r²SCAN on r²SCAN+rVV10 geometries predicts that an O atom (in a molecule with no bond to the surface; bonded to C and Si; accepting an H bond from O; one of 2 alike) of intact adsorbed Si(nPr)(OMe)3 on a-SiO2 (4.1 OH/nm²) (adsorbed at an areal density of 0.69/nm²) (remark: one small patch, and a learned potential made the glass; the surface is metastable, as it has a lower form) has an atoms-in-molecules (AIM) charge on O in the ground state of -1.39 e, a Bader charge of O with the core hole (hole charge included) of -0.79 e, an adsorbate Bader electron gain in the core-hole state (overstates charge transfer) of 0.08 and a range (max − min) of O 1s shifts over like atoms in the initial-state approximation of 0.06 eV.
RPBE ΔSCF on r²SCAN+rVV10 geometries predicts that a C atom (in C6H18N3Si; bonded to 3 H and N; one of 6 alike) of reacted SiH(NMe2)3 (split into C6H18N3Si (on O) and H (on Ru)) on Ru(0001), with a quarter layer of O in hcp hollows (2×2) (coverage 0.99 per nm²) (remark: its lab check passed, but had no case like this; other products may be lower; the hole is probably overscreened in this small cell) has a BE(C 1s) relative to the Fermi edge with single-line experimental calibration of 286.22 eV.